Q: What does r2SCAN give for Ca<sub>5</sub>Ga<sub>2</sub>As<sub>6</sub> (#55)?
A: The E<sub>form</sub> of the lowest-energy stoichiometric antisite pair is 2.56 eV.

Q: What does r2SCAN give for half-Heusler TmNiSb (remark: another defect is cheaper)?
A: The E<sub>form</sub> of the lowest-energy stoichiometric antisite pair is 7.02 eV.